Calculated properties

1. ScAsS(1 0 0) (P4/nmm), 10.9 Å slab: r2SCAN electron affinity (EA) 4.37 eV